| Compound | System | Method | Association energy (positive means attraction) for Fermi level at the host's own trapped hole's level [eV] | Association energy (positive means attraction) for Fermi energy at mid-gap [eV] | Association energy (positive means attraction) for Fermi energy at the conduction band edge [eV] | Association energy (positive means attraction) for neutral defects [eV] |
|---|---|---|---|---|---|---|
| beta-gallium oxide | Hf$_\text{Ga}$–Li$_\text{Ga}$ complex | HSE | -0.17 | 1.17 | 1.17 | 3.55 |